DFT results

[DFT-PBEsol] β-Si3N4(0001) surface terminated with 6.0 NH2 and 6.0 NH per nm², band of the antisymmetric N-H stretch of hydrogen-bonded NH2 bonded to Ru and Si (one mode per cell) at the reacting site after the step Ru(dmbd)(CO)3 → Ru(dmbd)(CO)2* + CO (dmbd = 2,3-dimethylbutadiene), 1.5 nm² cell (remark: such values missed their lab check in r2SCAN+rVV10; the product may have lower forms): harmonic wavenumber = 3384 cm-1
[rev-vdW-DF2] amorphous SiO2 with 4.1 OH/nm², band of the antisymmetric Si-O stretch of O bonded to two Si (one mode per cell) at the reacting site before the step O-H* + O-SiH3* → (O)2SiH2* + H2 (earlier: SiH3(NiPr2) binds at O-H and loses NiPr2 as HNiPr2), 1.5 nm² cell (remark: such values missed their lab check in r2SCAN+rVV10; one small patch, and a learned potential made the glass): harmonic wavenumber = 1025 cm-1
[DFT (r2SCAN)] GaN, Li_i–B_Ga, charge +1, Cs symmetry, local vibrational mode: the 8th highest of 9, in a phonon gap (remark: its lab check passed, but had no case like this): harmonic wavenumber = 382 cm-1, harmonic wavenumber (⁶Li in place of ⁷Li at the defect's Li) = 390 cm-1, harmonic wavenumber (¹⁰B in place of ¹¹B at the defect's B) = 387 cm-1, harmonic wavenumber (¹⁵N in place of ¹⁴N at an N 1.79 Å from the defect's B) = 380 cm-1
[PBEsol at r2SCAN's lattice] theta-Al2O3, H_i–V_O, charge +1, at a 3-fold site of O, Cs symmetry, local vibrational mode: the only one, mainly a stretch of Al-H (remark: the H fills the vacancy): harmonic wavenumber = 1492 cm-1
[DFT-PBEsol] H/diamond(111) (one H on each outermost C), band of the antisymmetric C-H stretch of CH3 bonded to N (the lower in wavenumber of 2 such; 6 modes per cell) at the reacting site after the step C-H* + Hf(NMe2)4 → C-Hf(NMe2)3* + HNMe2, 0.9 nm² cell (remark: the product may have lower forms): harmonic wavenumber (intensity-weighted mean) = 2893 cm-1
[r2SCAN+rVV10] hydroxylated (-111)-oriented monoclinic HfO2 surface with 2.3 × 10¹⁴ terminal and 2.3 × 10¹⁴ bridging OH per cm², band of the antisymmetric C-H stretch of CH3 bonded to In (4 modes per cell) at the reacting site after the step O-H* + InMe3 → O-InMe2* + CH4, 1.3 nm² cell (remark: such values missed their lab check in r2SCAN+rVV10; noisy force constants; the product may have lower forms): harmonic wavenumber (intensity-weighted mean) = 3108 cm-1, anharmonic wavenumber (Morse estimate) = 2980 cm-1, harmonic wavenumber with D in place of H = 2297 cm-1
[PBEsol at r2SCAN's lattice] fluorite CaF2, V_F–O_F, charge -1, C2v symmetry, local vibrational mode: the highest of 3: harmonic wavenumber = 466 cm-1
[PBEsol at r2SCAN's lattice] GaAs, Ga_As–C_As, charge +1, Cs symmetry, local vibrational mode: the 3rd highest of 3, mainly a stretch of Ga-C (remark: the structure may be metastable in r2SCAN; the ground state's spin is unsure): harmonic wavenumber (64-site cell, one k-point) = 555 cm-1
[DFT-PBEsol] clean Ru(0001), band of the antisymmetric deformation of CH3 bonded to C (the higher in wavenumber of 2 such; 3 modes per cell) at the reacting site after the step AlMe2(OiPr) → AlMe(OiPr)* + Me*, 1.0 nm² cell (remark: such values missed their lab check in r2SCAN+rVV10; the product may have lower forms): harmonic wavenumber (intensity-weighted mean) = 1397 cm-1
[r2SCAN+rVV10] Si(001)-2x1 with a chemisorbed H layer, band of the rock of SiH2 bonded to two Si (one mode per cell) at the reacting site before the step H* + H* → H2(g) (with one atom from each of two neighbouring top atoms that aren't dimerised (SiH-H and SiH-H); each site atom also has an outer H), 2.4 nm² cell (remark: less sure, as it couples to atoms that were held): harmonic wavenumber = 381 cm-1, harmonic wavenumber with D in place of H = 302 cm-1
[rev-vdW-DF2] clean Al(111), band of the symmetric N-C stretch of CH3 bonded to N (one mode per cell) at the reacting site before the step SiMe3* → SiMe2* + Me* (earlier: SiMe3(NMe2) dissociates at its bond to NMe2), 1.1 nm² cell (remark: such values missed their lab check in r2SCAN+rVV10): harmonic wavenumber = 880 cm-1
[RPBE] Ge, Sn_Ge–N_Ge, at the measured lattice, charge +1, C3v symmetry, local vibrational mode: the 2nd highest of 2, 2-fold degenerate: harmonic wavenumber (64-site cell, one k-point) = 398 cm-1
[DFT-PBEsol] bare β-Ga2O3(010), band of the symmetric C-H stretch of CH3 bonded to Si (3 modes per cell) at the reacting site after the step SiMe3(NMe2) → SiMe3* + NMe2*, 1.4 nm² cell (remark: such values missed their lab check in r2SCAN+rVV10; the product may have lower forms): harmonic wavenumber (intensity-weighted mean) = 2882 cm-1
[rev-vdW-DF2] clean Mo(110), band of the antisymmetric C-H stretch of CH3 bonded to O (2 modes per cell) at the reacting site before the step OMe* → O* + CH3* (earlier: OMe is adsorbed alone), 1.1 nm² cell (remark: such values missed their lab check in r2SCAN+rVV10): harmonic wavenumber (intensity-weighted mean) = 3015 cm-1
[PBEsol at r2SCAN's lattice] AlAs, Si_Al–C_As, charge 0, C3v symmetry, local vibrational mode: the 2nd highest of 5 found about its light atoms, 2-fold degenerate (remark: further local modes may be missing): harmonic wavenumber (64-site cell, one k-point) = 560 cm-1
[r2SCAN+rVV10] clean Ir(111), loss peak (mostly the umbrella of CH3 bonded to O) in the infrared difference spectrum (after less before, reacting groups only, field normal to the surface, 20 cm-1 line width) of the step OMe* + H* → MeOH (earlier: MeOH dissociates at a bond to H), 1.0 nm² cell (remark: such values missed their lab check in r2SCAN+rVV10; the product may have lower forms): harmonic wavenumber = 1411 cm-1
[DFT (r2SCAN)] 2H-MoS2 (space group P63/mmc, no. 194), N_S–Cl_S, 2H polytype, at the measured lattice, charge -1, Cs symmetry, local vibrational mode: the highest of 4: harmonic wavenumber = 601 cm-1, harmonic wavenumber (¹⁵N in place of ¹⁴N at the defect's N) = 582 cm-1
[r2SCAN+rVV10] amorphous InGaZnO4 with 6.9 OH/nm², band of the O-H stretch of OH bonded to Ga (one mode per cell) at the reacting site after the step O-HfCl3* + H2O → O-HfCl2(OH)* + HCl (earlier: HfCl4 binds at O-H and loses Cl as HCl), 1.2 nm² cell (remark: such values missed their lab check in r2SCAN+rVV10; one small patch, and a learned potential made the glass; other bonds also changed, which the equation doesn't show; the product may have lower forms): harmonic wavenumber = 3803 cm-1, anharmonic wavenumber (Morse estimate) = 3617 cm-1, harmonic wavenumber with D in place of H = 2769 cm-1